First-principles data

crystal; case; theory; remark; ⁷¹Ga C_Q [MHz]
amorphous InGaZnO4 of low density (4.75 g/cm³); Ga atom (bonded to 4 O at 1.82 to 1.88 Å) (the higher in coupling of 2 such), defect-free, quenched sample 7; LAK on r²SCAN geometries; "such values missed their lab check; a learned potential made the glass"; 13.9